DFT results

Q: What does HSE12 give for the (11-20) surface of CsKZn2As2 (space group P-3m1) (6.3 Å film)?
A: The electron affinity is 2.38 eV.

Q: What does HSE give for aluminum substituting for bismuth in tetragonal BiY$_2$O$_2$ (space group I4/mmm, no. 139) (1 in every 5 substituted)?
A: The DOS within ~0.4 eV of EF is 0.191 states/eV per atom.

Task: estimate the TM result for Y2TiNbGe2 (space group P-4m2).
Answer: DOS within ~0.4 eV of EF 0.814 states/eV per atom

Task: estimate the HSE result for the (10-11) surface of Mg2In7 (space group P-31m) (8.4 Å film).
Answer: computed energy gap 0.00 eV

Task: estimate the SevenNet-l3i5 (machine-learned potential) result for Sr2Zn6In (space group P-3m1).
Answer: shear modulus (VRH average) 10.23 GPa, E_Hill 28.28 GPa, elastic tensor component C11 47.56 GPa, elastic tensor component C12 33.83 GPa, elastic tensor component C13 34.53 GPa and elastic tensor component C33 62.37 GPa

Task: estimate the r²SCAN+SOC result for the (10-10) surface of TaMoAs2 (space group P-3m1) (5.7 Å film).
Answer: surface formation energy 1.17 J m-2

Task: estimate the GGA-PBEsol result for RhPt3 (space group Pm-3m).
Answer: cell volume per atom 14.6 Å3/atom

Q: What does PET-OMAD-S (machine-learned potential) give for a neutral Ga vacancy (next to 2 N) in Ga4Al4N5As3 (space group Cm) (32-atom cell, from the pure elements)?
A: The energy of formation is 0.69 eV.